{"formula": "Rb2Mn3S4", "sg": "C2/m, monoclinic", "case": "Rb(i) (q = 0), supercell size: 36 atoms, reference: pure elements", "xc": "SevenNet-l3i5 (machine-learned potential)", "remark": "not the ground state", "formation enthalpy [eV]": 0.49}
{"formula": "Co6AlGe", "sg": "P4/mmm", "case": "neutral Al-on-Ge antisite, 32-atom cell, from the pure elements", "xc": "PBEsol", "formation enthalpy [eV]": -0.56}
{"formula": "HfZrCSb", "sg": "P-3m1", "case": "neutral Hf vacancy, 32-atom cell, from the pure elements", "xc": "PBEsol", "formation enthalpy [eV]": 3.92}
{"formula": "SrPb3S4", "sg": "Cmmm, orthorhombic", "case": "V(Pb) (q = 0) (site 1 of 2), supercell size: 32 atoms, reference: pure elements", "xc": "WC", "remark": "doubtful: it includes the strain energy of another functional's geometry", "formation enthalpy [eV]": 3.33}
{"formula": "Pd2AuSn4", "sg": "R-3m, rhombohedral", "case": "V(Sn) (q = 0) (6-fold site), supercell size: 28 atoms, reference: pure elements", "xc": "PBEsol", "formation enthalpy [eV]": 1.79}
{"formula": "AuAgF6", "sg": "P312, trigonal", "case": "V(F) (q = 0), supercell size: 24 atoms, reference: pure elements", "xc": "r2SCAN+rVV10", "formation enthalpy [eV]": 1.68}
{"formula": "Au3Ag2", "sg": "I4/mmm, tetragonal", "case": "V(Au) (q = 0) (next to 4 Ag and 8 Au), Ag-rich limit, 25-atom supercell", "xc": "rMS-RPBEl", "remark": "doubtful: it includes the strain energy of another functional's geometry", "formation enthalpy [eV]": 0.70}
{"formula": "V3Cr2Al2", "sg": "R-3m, rhombohedral", "case": "Al(Cr) (q = 0), supercell size: 28 atoms, reference: pure elements", "xc": "PET-OMat-S (machine-learned potential)", "formation enthalpy [eV]": -0.20}
{"formula": "La3CdAlS7", "sg": "P63, hexagonal", "case": "V(S) (q = 0) (site 3 of 3), supercell size: 24 atoms, reference: pure elements", "xc": "r²SCAN", "formation enthalpy [eV]": 4.02}
{"formula": "ordered Sn0.375Ge0.4375Si0.1875", "sg": "Pm, monoclinic", "case": "Sn(Ge) (q = 0) (site 2 of 7), supercell size: 32 atoms, reference: pure elements", "xc": "vdW-DF-cx", "remark": "doubtful: it includes the strain energy of another functional's geometry", "formation enthalpy [eV]": 0.06}
{"formula": "ordered ZrPtGa0.5Al0.5", "sg": "P-6m2, hexagonal", "case": "Ga(Zr) (q = 0), supercell size: 36 atoms, reference: pure elements", "xc": "MACE-MPA-0 (machine-learned potential)", "formation enthalpy [eV]": 1.43}
{"formula": "Cu2PdSiTe4", "sg": "I-42m, tetragonal", "case": "V(Si) (q = 0), supercell size: 32 atoms, reference: pure elements", "xc": "PET-OMat-S (machine-learned potential)", "formation enthalpy [eV]": 1.17}
{"formula": "CrTiCN", "sg": "P-1, triclinic", "case": "V(Cr) (q = 0) (next to 4 C and 2 N), supercell size: 32 atoms, reference: pure elements", "xc": "r2SCAN-L", "remark": "doubtful: it includes the strain energy of another functional's geometry", "formation enthalpy [eV]": 3.58}
{"formula": "Y4PtGa3", "sg": "P1, triclinic", "case": "Pt(i) (q = 0), supercell size: 32 atoms, reference: pure elements", "xc": "rev-vdW-DF2", "remark": "doubtful: it includes the strain energy of another functional's geometry", "formation enthalpy [eV]": -0.01}
{"formula": "Zr2TiAu", "sg": "P4/mmm, tetragonal", "case": "V(Ti) (q = 0), supercell size: 32 atoms, reference: pure elements", "xc": "PET-OMat-S (machine-learned potential)", "formation enthalpy [eV]": 2.36}
{"formula": "Pb3Zr2TiO9", "sg": "P3m1, trigonal", "case": "V(O) (q = 0) (next to 1 Ti), supercell size: 30 atoms, reference: pure elements", "xc": "r²SCAN", "formation enthalpy [eV]": 5.14}